First-principles data

3C-SiC (No. 216), Hf-on-C substitution ($\mathrm{Hf_{C}}$)
functional: r2SCAN with HSE06 band edges
lowest charge state that is stable: 0.00 e